First-principles data

Crystal	Symmetry	System	Method	Remark	Result
Y3PSb2	I4/mmm	-	WC	-	density of states N(E) averaged over approximately EF ± 0.2 eV 0.137 states/eV per atom
Rb2CaZnF6	No. 225	S_F, 1 out of 24	HSE06 hybrid DFT	doubtful: it includes the strain energy of another functional's geometry	substitution energy E_sub 6.02 eV
HfNb2MoO6	R3	-	DFT (PBEsol)	-	cell volume per atom 11.5 Å3/atom
Al5N4As	Cm	C substituting for N (site 1 of 2), 1 in 12	r2SCAN meta-GGA	-	density of states N(E) averaged over approximately EF ± 0.4 eV 0.036 states/eV per atom